r²SCAN + one-dimensional multiphonon theory with HSE06 coupling run on β-Ga2O3 (space group C2/m), Hf on Ga's site next to a vacancy of O, on the Ga site with 6 O neighbours at a mean 2.00 Å and the O site with 4 Ga neighbours at a mean 2.01 Å, net spin 1 μB at charge +2 and 0 μB at charge +1, in a metastable form at charge +2 and +1 (remark: one charge is never the lowest (negative U); the pair isn't bound at some charges; near or past the s-wave limit, so it only shows fast capture; such values missed their lab check badly, and real capture can be far faster) finished: σn (direct multiphonon, 300 K, q = +2) = 6.5e-13 cm²
r²SCAN+rVV10 run on α-quartz SiO2(10-10) with 7.6 vicinal silanols per 100 Å², etch step (*O)SiF3 + H2O(g) → *OH + SiF3(OH)(g) (H2O breaking the last Si-O back bond; once the site has reacted with 2 HF), 1.31 nm² cell (remark: this method missed its lab check on barriers) finished: Ea (from the adsorbed state) = 1.28 eV, E(TS) − E(separated reactants) = 0.52 eV, backward activation energy Ea,b (adsorbed products as reference) = 1.16 eV
r²SCAN run on F_O in amorphous In-Ga-Zn-O (In:Ga:Zn = 1:2:1), at an O site originally bonded to Ga at 1.84 Å, Zn at 1.92 Å, In at 2.10 Å (remark: a learned potential made the glass; not checked against measurements; one site in one model; includes a lasting rearrangement of the glass) finished: Fermi level, counted upwards from the conduction band minimum, at which the ion takes two electrons and parts into a neutral O vacancy and a distant ion (charge +1) = 0.92 eV
ωB97M-V/SMD//B3LYP-D4 with no outer waters and a literature proton hydration energy run on acid dissociation [Fe(C4H5O6)(H2O)4]⁺(aq) ⇌ [Fe(C4H4O6)(H2O)3](aq) + H2O + H⁺(aq), ligand, in any protonation state: L-tartrate (remark: this method missed its lab check; the method's mean absolute error on like measurements is 4.1 log units) finished: acid ionization constant (pK_a) at 25 °C = -0.9, standard Gibbs free energy of reaction at 25 °C = -4.9 kJ mol⁻¹
r²SCAN on HSE06 geometries run on monoclinic HfO2, nearest-neighbor Mg_Hf–Li_i pair, charge 0, spin 1/2, about C1 symmetry, nucleus: O with 1 Li at 1.97 Å and 3 Hf at 2.08 to 2.25 Å, 2.63 Å from the atom with the most spin (remark: this charge is never the stable one) finished: spin density integrated over the atom's Voronoi cell = 0.066 electrons
DD-RSH-CAM run on Al2SbAs (space group P-4m2), Ba on Al's site, an ordered alloy finished: minimum Ba–Sb interatomic distance in charge state +1 = 3.13 Å, Δr(Ba) from the lattice site, q = +1 = 1.12 Å, minimum Ba–As interatomic distance in charge state 0 = 3.02 Å, Δr(Ba) from the lattice site, q = 0 = 0.82 Å, minimum Ba–As interatomic distance in charge state -1 = 3.01 Å, Δr(Ba) from the lattice site, q = -1 = 0.90 Å
r²SCAN run on Ti substituting for Mo at the coincidence interface of tetragonal MoSi2(110) with β-Si3N4(0001), one solute atom per 0.53 nm², matched at 3:1 surface cells, rotated by 29.9°, Si3N4 strained by 3.1% and 2.8% (remark: this method missed its lab check; an idealized interface, with no sites tried inside the Si3N4; the fracture surfaces are metastable) finished: free-surface minus interface segregation energy per solute atom (Rice-Wang, negative = embrittling), with the solute on the MoSi2 fracture surface = -0.37 eV, W_sep(segregated) − W_sep(clean) per unit area, solute on the MoSi2 fracture surface = -0.11 J/m²
HSE06 on r²SCAN geometries run on amorphous In-Ga oxide (In:Ga = 2:1), O atom (bonded to 2 In and 1 Ga; 2.99 Å from the defect) at an O vacancy holding one H (charge +1; as H on metal; the missing O was bonded to 2 In and 1 Ga; nearest metals In at 1.9 Å, Ga at 2.0 Å, In at 2.5 Å, In at 3.4 Å and In at 3.4 Å) (remark: such values missed their lab check; a learned potential made the glass) finished: ¹⁷O quadrupolar coupling constant C_Q = 4.52 MHz
harmonic transition-state theory on rev-vdW-DF2 run on the reaction MoOCl3* → MoOCl2* + Cl* on Mo(110) precovered with 3.6 C2H5 per nm², 1.12 nm² cell (remark: this method missed its lab check on clean surfaces' barriers; it may split as it lands; the layer rearranges into a higher form than its reference, and a lower one may exist; may be too fast, as any rise to the separated fragments isn't counted; further bonds break past the saddle) finished: log10 of the rate constant of the forward reaction in s⁻¹ at 200 °C = 11.2, log10 of the rate constant of the forward reaction in s⁻¹ at 300 °C = 11.4, log10 of the rate constant of the forward reaction in s⁻¹ at 400 °C = 11.6
PBEsol on HSE06 geometries run on diamond cubic Si (space group Fd-3m), Au on Si's site next to Ge on Si's site, charge +1, spin 1, about Cs symmetry, nucleus: Ge with 3 Si at 2.39 to 2.40 Å and 1 Au at 2.57 Å, part of the defect, 2.57 Å from the atom with the most spin (remark: the ground state is unsure) finished: spin density integrated over the atom's Voronoi cell = 0.040 electrons
GGA-PBEsol run on Mn substituting for Ti at the (101) twin boundary in C54 TiSi2, 1.24 solute atoms per nm², with a the shortest axis and c the longest (remark: not checked against measurements) finished: minimum E_seg with respect to an equivalent bulk TiSi2 site (negative if bound) = -0.13 eV
optB86b-vdW run on a 4-layer stack of GaS in AbbA CaaC AbbA BaaB stacking, sites lettered from the bottom, anions in capitals (remark: not checked against measurements) finished: unit-cell parameter frozen at the single-layer value = 3.592 Å, ΔV (top vacuum − bottom vacuum) = 0.3 mV, P_2D (out of plane, positive upward) = 0.003 pC/m
PBE0-D3(BJ)//ωB97X-D3(BJ) run on an intermediate of the gas-phase ligand exchange Ir(hfac)(CO)2 + Si2H6 → IrH(CO)2 + CF3C(O)CHC(CF3)OSiH2SiH3, singlet, whose only reacting bonds are the old Ir-O and the new Ir-H; hfac: hexafluoroacetylacetonate (remark: not checked against measurements) finished: enthalpy at 298 K with respect to the infinitely separated reactants = -46.2 kJ mol⁻¹
DD-PBE0 on HSE06 geometries run on bixbyite In2O3 (space group Ia-3), nearest-neighbor Ga_In–N_O pair, charge 0, spin 1/2, on the In site with 6 O at a mean 2.19 Å, about C1 symmetry finished: total net spin on gallium atoms = -0.01 electrons, total net spin on indium atoms = 0.00 electrons, total net spin on nitrogen atoms = 0.84 electrons, total net spin on oxygen atoms = 0.17 electrons
r²SCAN+rVV10 run on (110) facet of ZnF2, ligand transfer F* + SiCl3(CH3) → Cl* + SiFCl2(CH3), which hands Cl to a top Zn atom (originally bonded to 5 F), 1.65 nm² cell finished: ZPE correction to the activation energy from the adsorbed state = 0.00 eV, ZPE(TS) − ZPE(separated reactants) = 0.01 eV, ZPE correction to the adsorption energy before reaction = 0.02 eV, ΔE_ZPE for the reaction, from isolated reactants to isolated products = 0.00 eV
r²SCAN ΔSCF on r²SCAN+rVV10 geometries run on bare Ir(111), C atom (bonded to H, 2 C and Co; C-C 1.40 to 1.44 Å, C-Co 2.15 Å; one of 4 alike) of intact adsorbed CoCp2, coverage 0.98 per nm² (remark: not checked against measurements; partly dissociated, with a bond stretched by over 18%; may be in another magnetic state) finished: XPS chemical shift of C 1s vs. C bonded to 4 H in CH4(g) (adsorbate-free surface work function added) = -1.12 eV, carbon 1s chemical shift (initial-state part, relative to carbon bonded to 4 H in CH4 vapour, after adding the work function of the surface without adsorbates) = 2.93 eV, final-state (FS) term of the C 1s CLS (ref. C bound to 4 H in CH4 gas, adsorbate-free surface WF added) = -4.05 eV
r²SCAN+rVV10//rev-vdW-DF2 run on H2 adsorbed on Ru(10-15) precovered with 3.0 tmm per nm², 1.35 nm² cell, tmm: trimethylenemethane (remark: the same calculation in rev-vdW-DF2 missed its lab check on clean surfaces; the search may have missed a lower arrangement of the layer) finished: adsorption energy E_ads (negative = bound) = -0.44 eV
r²SCAN run on amorphous phase of In-Ga-Zn-O with 1:4:1 cation stoichiometry, Ga atom (neighbours O at 1.84, 1.85 and 1.85 Å; nearest metal Ga at 3.06 Å; 1.69 Å from the defect) with the most spin in its sphere at an O vacancy with one H 4.3 Å away (charge 0; as H on metal; the missing O was bonded to 3 Ga; the metals nearest to the vacant site are Ga at 1.7 Å, Zn at 2.0 Å, In at 2.1 Å, Ga at 3.1 Å and Zn at 3.4 Å) (remark: a learned potential made the glass; this form is never the stable one in HSE06) finished: s-channel spin population in the atom's projector augmented-wave sphere = 0.094 electrons, p component of the local spin magnetization in the PAW sphere = 0.107 electrons, nd↑ − nd↓ in the atom's PAW sphere = 0.007 electrons
HSE run on wurtzite GaN (space group P63mc), Au on Ga's site, charge 0, spin 1, about Cs symmetry, nucleus: Ga with 4 N at 1.93 to 1.96 Å, 3.12 Å from the atom with the most spin, mean of 2 alike (remark: the ground state is unsure) finished: ⁶⁹Ga nuclear quadrupole coupling eQV_zz/h = 6.02 MHz, EFG asymmetry parameter η = 0.51, spin density integrated over the atom's Voronoi cell = 0.004 electrons, net s-electron spin within the atom's projector augmented-wave sphere = -0.001 electrons, atomic d spin population ρd (PAW sphere) = 0.004 electrons
r²SCAN run on wurtzite AlN (space group P63mc), O on N's site next to interstitial H, net spin 0 μB at charge +2 and 1 μB at charge +1, in a metastable form at charge +2 (remark: one charge is never the lowest (negative U); the pair isn't bound at some charges; from an extrapolated curve; such values missed their lab check) finished: reorganization energy in charge state +1, from the optimized geometry of charge state +2 = 2.77 eV
r²SCAN ΔSCF on r²SCAN+rVV10 geometries run on clean (-111) face of ZrO2 in the monoclinic phase, Ga atom (bonded to 3 C, and to O of the surface) of intact adsorbed GaEt3, coverage 0.75 per nm² (remark: its lab check passed, but had no case like this; its calibration, in a metal, may not carry over) finished: Ga 2p3/2 binding energy (referenced to the vacuum level of the adsorbate-free surface, calibrated to one measured line) = 1120.91 eV
r²SCAN+rVV10//rev-vdW-DF2 run on solid Er(C9H15O2)3(bipy) (C9H15O2 has SMILES CC(C)C(=O)C=C([O-])C(C)C), molecular crystal, space group P-1, 4 formula units per primitive cell (remark: the same calculation in rev-vdW-DF2 missed its lab check on differences between like compounds) finished: vibrationless sublimation energy Δ_subE at 0 K = 199.3 kJ mol⁻¹, heat of sublimation at 298 K (approximated as static energy − 2RT) = 194.3 kJ mol⁻¹
HSE06-D3(BJ) on r²SCAN+rVV10 geometries run on 2D heterojunction of monolayer SnS2 and polar α-In2Se3-structured monolayer In2Te3, 2×2 on √3×√3 cells, rotated by 30°, the polar layer strained to fit, the polar layer's dipole away from SnS2, which lies on its sixfold side (remark: not checked against measurements) finished: vacuum-to-vacuum electrostatic potential step (top minus bottom) = -1.048 V
r²SCAN on HSE06 geometries run on hexagonal La2O3 (space group P-3m1), Co_La, charge -1, spin 3/2, about C3v symmetry, nucleus: La with 8 O at 2.35 to 3.24 Å, 5.32 Å from the atom with the most spin (remark: hardly checked against measurements for such a metal; the isotropic part lacks core polarization) finished: ¹³⁹La isotropic hyperfine coupling constant = 1.52 MHz, anisotropic HF constant b of ¹³⁹La (defined by A∥ = a + 2b) = 0.42 MHz
HISS run on interstitial copper near the SiO2-on-Si0.75Ge0.25(001) interface, Si0.75Ge0.25 strained to Si, 2.3 Å into the Si0.75Ge0.25 from interface 2, bonded to 1 Ge + 5 Si at charge +1, Fermi level at the VBM of Si0.75Ge0.25, against fcc Cu (remark: one site in one model; a hybrid's energy for a metal is a doubtful reference; not checked against measurements) finished: ΔEf, charge state +1 = 0.80 eV
LAK on r²SCAN geometries run on amorphous phase of In-Ga-Zn-O with 3:2:1 cation stoichiometry, In atom (bonded to 5 O; to 6 O without the defect; 2.30 Å from the defect) at an O vacancy (charge 0; the missing O was bonded to 3 In; nearest metals In at 1.7 Å, In at 2.0 Å, In at 2.3 Å, Ga at 3.0 Å and Ga at 3.5 Å) (remark: such values missed their lab check, which had only other elements; a learned potential made the glass) finished: ¹¹⁵In C_Q = 218 MHz
HSE06 on r²SCAN geometries run on amorphous In-Ga-Zn oxide (In:Ga:Zn = 1:3:6), Zn atom (bonded to 4 O; 1.82 Å from the defect) at an O vacancy (charge +2; the missing O was bonded to 1 Ga and 2 Zn; nearest metals Zn at 1.8 Å, Ga at 2.4 Å, Zn at 2.5 Å, Zn at 2.7 Å and Ga at 2.8 Å) (remark: such values missed their lab check; a learned potential made the glass; includes a lasting rearrangement of the glass) finished: ⁶⁷Zn NQCC (C_Q) = -9.2 MHz
harmonic transition-state theory on RPBE//rev-vdW-DF2 run on MoBr4* → MoBr3* + Br* on tetragonal MoSi2(112), Si-terminated, 4.0 N(CH3)2 nm⁻² precoverage, 1.24 nm² cell (remark: the surface itself rearranges; the layer rearranges into a higher form than its reference, and a lower one may exist; the path may rise further; only an estimate, as no saddle converged; may be too fast, as any rise to the separated fragments isn't counted) finished: log10 of the reactive sticking coefficient at 300 °C, neglecting site blocking by the layer = -43.9
HSE run on O interstitial close to the Si(001)/Al2O3 interface, 0.6 Å into the Si from interface 2, the lower (001) face of Si against Al2O3, bonded to 2 Si at charge 0, bonded to 2 Al at charge -2, Fermi level at the VBM of Si, against O2 molecules (remark: one site in one model; its depth differs with its charge; not checked against measurements) finished: ΔEf, charge state -1 = -1.49 eV
optB88-vdW//rev-vdW-DF2 run on reaction CH2CH(CH)O* + O* → CHCH(CH)O* + OH* on the Rh(100) surface (remark: the same calculation in rev-vdW-DF2 missed its lab check) finished: barrier height from the separately adsorbed reactants = 1.19 eV
RPBE-D3//r²SCAN+rVV10 run on adsorbed MoCl5 on an unsupported WS2 monolayer, coverage 0.72 per nm², intact (remark: not checked against measurements; the gap nearly closes, so it's sensitive to the cell and method) finished: adsorption energy (negative if bound) = -0.60 eV
TASK on r²SCAN geometries run on hexagonal InN (P63mc) with Sn substituting for 6.25% of the In atoms (2.0×10²¹ cm⁻³), periodic array of neutral dopants, at the undoped r2SCAN lattice, no spin-orbit coupling (remark: not checked against measurements) finished: Fermi energy measured from the bottom of the conduction band for rigid filling of the undoped host bands with as many electrons = 2.061 eV, g(EF) of the undoped host in the rigid-band model at equal electron concentration = 2.7e+21 per eV per cm³